* SiH₃SiHSiH₃ adsorbate on PtSi(011) with Si termination, indexed with axes b < a < c: rev-vdW-DF2 net Bader charge on the adsorbate 0.15 e, work function change on adsorption (one adsorbate per 1.58 nm²) -0.16 eV, highest harmonic wavenumber of the adsorbate 2155 cm-1
* a-In–Ga–Zn–O with cation ratio In:Ga:Zn = 4:2:3, O atom (bonded to 2 In and 2 Zn at 2.01 to 2.17 Å), melt-quench model no. 5, without defects: HSE06 on r2SCAN geometries (remark: such values missed their lab check; a learned potential made the glass) quadrupole coupling C_Q of ¹⁷O 3.41 MHz
* extra Zn atom in amorphous sp²-bonded BN, charge state q = 0, lowest-energy site per supercell, averaged over supercells: r2SCAN+rVV10 on r2SCAN geometries (remark: not checked against measurements; the glass is a bond-switching model; the glass settled further in some cells) solution energy (against bulk Zn) -0.16 eV, solution energy (against a free Zn atom) -1.85 eV
* uncovered (110) face of molybdenum, O atom (bonded to C and Si, and to Mo of the surface) of intact adsorbed SiMe3(OMe), coverage = 0.89/nm2: PBEsol ΔSCF on r2SCAN+rVV10 geometries (remark: not checked against measurements) core-level O 1s binding-energy shift (relative to O bonded to C and Si in gaseous SiMe3(OMe), after adding the adsorbate-free surface's work function) 0.12 eV
* surface step Rh(CH₃)(CO)₂* + H* → Rh(CO)₂* + CH₄* on the (111) face of rhodium: rev-vdW-DF2 (remark: this method puts whole depositions too far uphill) reaction energy (each species adsorbed separately) -0.08 eV
* clean Si(001)-2x1, reaction BH3(g) → BH2* + H* (dissociative adsorption) at neighbouring atoms of two dimers in one row (bare Si and bare Si), 2.36 nm² surface cell: r2SCAN+rVV10 zero-point correction to the adsorption energy before reaction 0.10 eV
* Si-terminated HfSi(210) (lattice constants b < c < a) with adsorbed CH₃NCH: rev-vdW-DF2 (remark: this method missed its lab check) formation energy (against CH4(g), NH3(g) and H2(g)) 1.73 eV
* MgNi2-type TaZn₂: rev-vdW-DF2 (remark: not checked against measurements) formation energy -0.09 eV per atom
* Al₂O₃ on InGaZn₄O₇ (both amorphous), In atom (bonded to 6 O at 2.11 to 2.28 Å; 3.4 Å into the amorphous InGaZn4O7 from the interface) in a stack: r2SCAN ΔSCF on HSE06 geometries (remark: atoms' shifts narrowly missed their lab check; one small model of the interface) core-level In 3d binding-energy shift (relative to the mean line inside the amorphous InGaZn4O7) -0.67 eV
* bare W(110) as against amorphous SiO₂ with 4.1 × 10¹⁴ OH/cm², initial uptake of (cyclopentadienyl)tris(dimethylamido)hafnium after the inhibitor iodoethane (100 Pa; a layer with a one-molecule gap in each cell wherever it stays), precursor gas at 10 Pa: transition-state theory on r2SCAN+rVV10 (no better than guessing on published processes) (remark: this method missed its lab check on sticking probabilities; first steps on ideal surfaces, not a film's selectivity; one patch of a glass that a learned potential made; the slab has a lower form; this approach missed its lab check on selectivity; uptake on W(110) is rough) log10 of the uptake rate on W(110) over that on SiO2 (150 °C) -1.6, log10 of the uptake rate on W(110) over that on SiO2 (250 °C) -3.4, log10 of the uptake rate on W(110) over that on SiO2 (350 °C) -4.6
* gas-phase dissociation SnMe3(vinyl) → SnMe3 + C2H3: r2SCAN-D4//ωB97X-D3(BJ) (remark: not checked against measurements) bond dissociation energy at 0 K 3.01 eV
* transition state of the gas-phase protolysis Ru(EtCp)(dmpd) + HCOOH → Ru(EtCp)(HCOO) + Hdmpd, singlet path; Hdmpd: 2,4-dimethyl-1,3-pentadiene, dmpd: 2,4-dimethylpentadienyl: ωB97X-D3(BJ) magnitude of the imaginary frequency 1195 cm-1, Ru-H distance (additional bond between the two reactants) 1.90 Å, Ru-H Mayer bond order (additional bond between the two reactants) 0.28, total Hirshfeld charge on the first reactant's atoms 0.16 e
* F-covered amorphous HfO₂ (6.7 F atoms/nm²), reaction Hf(CO)2* + 4 F* → Hf vacancy + HfF4(CO)2(g) at a top Hf atom (originally bonded to 5 F and 1 O), 1.19 nm² surface cell: RPBE//r2SCAN+rVV10 (remark: not checked against measurements; a state may be metastable; one patch of a glass that a learned potential made; the surface is metastable, as it has a lower form) desorption energy of the etch product 0.45 eV
* gas-phase reaction SbH2(tBu) → SbH2 + tBu: a collision-limit estimate on ωB97M-V//PBE0-D3(BJ) (remark: not checked against measurements) log10 of an upper bound on the high-pressure rate constant in s⁻¹ (200 °C) -3.1, log10 of an upper bound on the high-pressure rate constant in s⁻¹ (300 °C) 0.7, log10 of an upper bound on the high-pressure rate constant in s⁻¹ (400 °C) 3.4
* a-In–Ga–Zn–O with cation ratio In:Ga:Zn = 2:1:1, O atom (of a hydroxyl; neighbours Ga at 2.06 Å (which has 5 O), In at 2.12 Å (5 O), Zn at 2.21 Å (4 O); H at 0.980 Å; 0.98 Å from the defect) at interstitial H (charge -1; as a hydroxyl; nearest metals In at 2.5 Å, Zn at 2.6 Å, Ga at 2.6 Å, In at 2.6 Å and In at 3.0 Å): HSE06 ΔSCF on r2SCAN geometries (remark: a learned potential made the glass; it may ionize in a larger cell; metals trap two of the electrons, and in HSE06 such forms are almost never as stable as charge +1; includes a lasting rearrangement of the glass; without the cell's charged background, about 0.2 eV higher per unit of positive charge) core-level O 1s binding-energy shift (relative to its element's mean in the defect-free film) 1.27 eV
* hcp Ru(0001)/15.8 O atoms per nm²/hcp Ru(0001) junction, layers listed bottom to top, close-packed directions aligned: LAK + Landauer transport (remark: the same calculation in r2SCAN missed its lab check on sharp joins of pure metals; an idealized interface) specific resistance 0.835 fΩ m², mean electron reflection probability 58.8 %, Landauer conductance per area 0.7040 ×10¹⁵ S/m²